Simulation summary

We ran LDA on SnHfS2Se2 (space group P3m1, No. 156) and found that its theoretical largest energy gap near the Fermi level is 0.471 eV and its theoretical HOMO-LUMO energy gap ΔE_HL is 0.471 eV.

We ran r2SCAN+D4 on Zn2CdTe3 (space group P3m1, No. 156) and found that its theoretical largest energy gap near the Fermi level is 1.387 eV and its theoretical HOMO-LUMO energy gap ΔE_HL is 1.387 eV.